DFT results

Crystal	Space group	Theory	Remark	Phonon-limited electrical resistivity along a at 673 K [μΩ cm]	Electrical resistivity due to phonon scattering at 673 K, current along b [μΩ cm]	Electrical resistivity due to phonon scattering at 673 K, current along c [μΩ cm]	Direction-averaged phonon-limited resistivity at 673 K [μΩ cm]
Ca2Pt2Cd	Immm	r2SCAN + Boltzmann transport	this method missed its lab check	20.5	24.0	32.6	24.8